Calculated properties

According to r2SCAN, Hf3Cu2Al4 (space group C2/m) has an unscreened free-electron (Drude) plasma energy of 3.80 eV, a lowest of the three principal unscreened plasma energies of 2.95 eV, an energy of the lowest plasmon mode of 16.59 eV, an αs (opaque sample) of 48 %, a visible light transmittance of a 10 nm film of 29 % and a bandwidth of hyperbolic dispersion of 0.00 eV.

According to r2SCAN, Ag3GaAl2 (space group Pmmn) has a gallium electric field gradient (Vzz) of -2.74 ×10²¹ V/m², a Ga quadrupolar asymmetry parameter ηQ of 0.19, an abs(CQ) for Ga of 11.3 MHz, a highest zero-field quadrupole resonance frequency of the Ga nuclei of 5.69 MHz, an aluminum electric field gradient (Vzz) of -1.25 ×10²¹ V/m² and an Al quadrupolar asymmetry parameter ηQ of 0.35.